According to HSE06, PbFCl-type calcium hydride bromide (biaxially strained by +1% in the (001) plane) has a calculated direct gap E_g,dir of 4.961 eV.
According to PBE, HfZrSi2O8 in I-4m2 (-2.4% uniaxial strain along [100]) has a calculated direct gap E_g,dir of 5.163 eV.
At the HSE06@PBE level, a nanosheet of Hf2ZrS3Se3 (uniaxially strained by +0.5% along a shortest lattice vector) shows a calculated direct gap E_g,dir of 1.739 eV.
According to PBE, ordered GaP0.125As0.875 in No. 8 has a calculated direct gap E_g,dir of 0.305 eV.
At the HSE06@PBE level, In2GaAlS6 in P-6m2 (at 1 GPa) shows a calculated direct gap E_g,dir of 1.113 eV.
At the HSE06@PBE level, SnGe4SeTe4 in No. 8 (biaxially strained by +1% in the (010) plane) shows a calculated direct gap E_g,dir of 0.751 eV.
According to GLLB-SC, GaAlN2 in Pmc21 has a calculated direct gap E_g,dir of 4.982 eV.
At the LAK level, CdAl2Se2Te2 in No. 5 (biaxially strained by +3% in the (001) plane) shows a calculated direct gap E_g,dir of 2.181 eV.
According to HSE06@PBE, InGaO3 in No. 12 has a calculated direct gap E_g,dir of 3.102 eV. Experimentally, InGaO3 (C2/m) has a band gap of 3.3 eV (β-Ga2O3 type, approximate).
At the PBEsol level, La2ScAl3O9 in No. 65 (P = 3 GPa) shows a calculated direct gap E_g,dir of 2.551 eV.
According to PBEsol, Pb2HfSnO6 in No. 83 (biaxially strained by -1.5% in the (001) plane) has a calculated direct gap E_g,dir of 2.167 eV.
According to PBE, barium hexafluorotitanate in No. 148 has a calculated direct gap E_g,dir of 4.921 eV.
According to HSEsol, ScInGa2O6 in No. 156 has a calculated direct gap E_g,dir of 3.548 eV.
According to PBEsol, cubic cesium lead fluoride (+1% axial strain in the [111] direction) has a calculated direct gap E_g,dir of 2.312 eV.
According to PBE0@PBE, a sheet of WO2 has a calculated direct gap E_g,dir of 3.394 eV.
At the HSE06@PBE level, ordered In0.75Al0.25N in No. 6 (biaxially strained by -1.5% in the (001) plane) shows a calculated direct gap E_g,dir of 1.386 eV.